First-principles data

amorphous SiO2 surface with 1.4 free OH/nm², etch step (*O)Si(OH)3 + H2O(g) → *OH + Si(OH)4(g) (H2O breaking the last Si-O back bond; once the site has reacted with 2 H2O), Si site with initial Si-O bond lengths of 1.61, 1.63, 1.63 and 1.63 Å, cleavage of the 1.63 Å bond, 1.45 nm² surface cell; HSE06-D3(BJ)//r2SCAN+rVV10 with a ωB97M-V cluster correction (remark: not checked against measurements; one patch of a glass that a learned potential made; one site of one small amorphous model; the reference surface relaxed to a lower form; the surface is metastable, as it has a lower form); ΔE_ads prior to reaction (< 0 when bound) -0.66 eV; net energy change from isolated reactants to isolated products 0.95 eV; final-state energy relative to the separated reactants (products still adsorbed) -0.18 eV; desorption energy of the gas-phase product 1.13 eV
Ge(111) surface covered with adsorbed hydrogen, reaction SnCl2(g) + H* → SnHCl2* (insertion in a surface bond) at a surface Ge atom, A = 1.25 nm² per surface cell; HSE06-D3(BJ)//r2SCAN+rVV10 with a ωB97M-V cluster correction (remark: not checked against measurements); adsorption energy of the reactant before it reacts (negative values mean binding) -0.59 eV; reaction energy with the separated reactants as the zero of energy, to the product -0.76 eV
hydrogen-passivated Si(100)-2×1 surface with one hydrogen atom on each dimer atom, etch step (*Si)2(*SiH)SiI + HI(g) → (*Si)(*SiH)SiI2 + *SiH (HI breaking the Si-Si back bond), simulation cell of 1.18 nm²; RPBE//r2SCAN+rVV10 (remark: not checked against measurements); ΔE_ads prior to reaction (< 0 when bound) 0.05 eV; product energy minus the sum of the isolated reactant energies 1.55 eV; reaction energy from separated reactants to product at the most favorable site found 0.73 eV